Computed values

formula & space group & case & theory & remark & result \\
\hline
aqueous-phase [Fe(C2H6O7P2)(OH)(H2O)3] & - & octahedral, sextet, ligand bound by 2 phosphoryl O, protonated at alcohol O and phosphoryl O ×2; ligand, in any protonation state: 1-hydroxyethane-1,1-diphosphonate & B3LYP-D4/C-PCM with no outer waters & - & O–H bond length for the most positively charged H 0.974 Å; zero-point energy (ZPE) 515.9 kJ mol⁻¹; number of atoms directly bonded to the iron atom 6 \\
bcc Mo & - & substitutional Ir impurity & PBEsol & this method missed its lab check & change in defect formation energy at -1.5% volumetric strain under hydrostatic deformation -34 meV; change in defect formation energy at +1.5% volumetric strain under hydrostatic deformation 34 meV; ΔE_f at -2% biaxial strain in the (110) plane -48 meV; ΔE_f at +2% biaxial strain in the (110) plane 47 meV; strain-induced shift in formation energy, uniaxial stress along [100], ε = -1% -15 meV; strain-induced shift in formation energy, uniaxial stress along [100], ε = +1% 7 meV \\
coherently strained Mg on Nb(100) & - & - & PBEsol & the same calculation in r2SCAN+rVV10 missed its lab check on wetting & formation energy per atom of monolayer 1 relative to the unstrained bulk metal (negative = wetting) -0.78 eV; layer-resolved formation energy per atom, ML 2, relative to unstrained bulk metal 0.04 eV; layer-resolved formation energy per atom, ML 3, relative to unstrained bulk metal 0.00 eV; formation energy of the first monolayer per unit area, from the bulk metal and the bare substrate -1.16 J m⁻²; cohesive energy per atom of the first monolayer on the substrate, including film–substrate bonding, vs. free atoms (positive = bound) 2.49 eV; E_buried − E_overlayer per film atom, for the first monolayer under the top substrate layer 2.34 eV \\
non-crystalline SiO2 bearing 4.1 surface OH groups per nm² & - & reaction O-H* + SiH3(NiPr2) → O-SiH2(NiPr2)* + H2 (first ligand exchange), computational cell spanning 1.45 nm^2 & HSE06-D3(BJ)//r2SCAN+rVV10 & one patch of a glass that a learned potential made & slab LUMO energy relative to vacuum after the reaction step (any gaseous product removed) -1.58 eV \\
initially bare diamond(100), with symmetric dimers (2×1), after adsorbing 15.8 O per nm² & - & reaction O(g) → O(surface), 1.01 nm² cell & r2SCAN+rVV10 & this method missed its lab check on metals; a rebuilt layer, which a real surface needn't reach; r2SCAN+rVV10's magnetism here may be an artefact & ΔE_r averaged over coverage from 0 to this value -5.85 eV \\
As2Se3 & C2/m, #12 & Ga atom occupying an As lattice site, at the 4i position with 6 Se nearest neighbours at 2.68 Å on average & r2SCAN+rVV10 & - & closest gallium–selenium distance, charge state 0 2.50 Å; Ga off-site displacement, q = 0 0.04 Å; closest gallium–selenium distance, charge state -2 2.43 Å; Ga off-site displacement, q = -2 0.60 Å \\
Si–Si scission by 2 HF(aq) in Si(SiH3)(OH)2-SiH3 (Si cluster model) & - & associative reaction path, 1 M etchant as a preformed complex, 3 added explicit waters & ωB97M-V/SMD//B3LYP-D4 & this method missed its lab check & gas-phase electronic term ΔE‡_gas of the Gibbs energy of activation at 25 °C 25.8 kJ mol⁻¹; continuum solvation contribution to the Gibbs energy of activation at 25 °C -9.8 kJ mol⁻¹; contribution of the zero-point energy change to the free energy of activation at 25 °C 5.2 kJ mol⁻¹; thermal enthalpy term ΔH‡_therm of the Gibbs energy of activation at 25 °C -1.6 kJ mol⁻¹; entropic component of the activation free energy (−TΔS, 25 °C) 55.0 kJ mol⁻¹ \\
a-In-Zn-O (cation ratio In:Zn = 5:1) & - & O atom (bonded to 3 In; 3.67 Å from the defect) at an O vacancy (charge 0; the missing O was bonded to 4 In; nearest metals In at 2.1 Å, In at 2.2 Å, In at 2.6 Å, In at 2.7 Å and Zn at 3.3 Å) & r2SCAN & not checked against measurements; a learned potential made the glass; the structure isn't a minimum in HSE06; with the core hole its sign may differ & O 1s binding energy shift without final-state effects, relative to the O average in the defect-free film -0.17 eV; O 1s binding energy shift in the initial-state approximation, relative to the same atom without the defect 0.14 eV \\
bare Pt(111) & - & one impact of a neutral 14.3 eV Xe atom, incident at 45° from the normal, on a line that passes 0.70 Å from Pt at the top and 1.57 Å from Pt at the top, slab at 0 K, at the moment of the greatest force on the projectile & PBEsol on r2SCAN geometries & not checked against measurements; one trajectory, not a mean & E_pot relative to the resting slab plus the isolated projectile 6.66 eV \\
180° domain wall on (100) in ferroelectric orthorhombic Pca2_1 HfO2 with Gd substituted for Hf at the wall & - & same tetragonal distortion in both domains, no polar-layer offset, q = -1, defect at nonpolar parent coordinates (0.5, 0, 0.5), 51 Å² of DW per defect & r2SCAN+rVV10 & not checked against measurements; uncorrected for its images' field, which can attract the wall & absolute value of the defect energy difference between the two domains 0.001 eV \\
amorphous multicomponent oxide with In, Ga and Zn cations in a mole ratio of 5:1:3 & - & O atom (bonded to 4 In at 2.15 to 2.22 Å) (the 2nd highest in coupling of 3 such), pristine structure from quench run 1 & HSE06 on r2SCAN geometries & such values missed their lab check; a learned potential made the glass & C_Q (e²qQ/h) of ¹⁷O -2.11 MHz \\
the third intermediate in the aqueous cleavage of the Si-O bond of Si(OH)3-OAl(OH)2(H2O) (a cluster model of a silicate of Al) by water (helped by H3PO4) & - & 3 further explicit waters, etchant at 1 mol/L, associative path; at this point: adduct & B3LYP-D4/C-PCM & - & length of the Si–O bond to the leaving group 1.963 Å \\